PBEsol on r²SCAN geometries run on iridium(IV) oxide (P4_2/mnm, tetragonal), Mg dissolved, rich limits from the elemental reference phases or the onset of spontaneous vacancy formation, neglecting secondary compound phases (remark: not checked against measurements; this route is in doubt) finished: equilibrium activation energy of diffusion as an interstitial, from its most stable site (Ir-rich) = 3.81 eV, equilibrium activation energy of diffusion as an interstitial, from its most stable site (O-rich) = 6.46 eV
r2SCAN meta-GGA run on tantalum(III) nitride (P-62m, hexagonal), Ti dissolved, rich limits from the elemental reference phases or the onset of spontaneous vacancy formation, neglecting secondary compound phases (remark: not checked against measurements; may not be converged with the cell's size; this route is in doubt) finished: equilibrium activation energy of diffusion as an interstitial, from its most stable site (Ta-rich) = 11.03 eV, equilibrium activation energy of diffusion as an interstitial, from its most stable site (N-rich) = 13.73 eV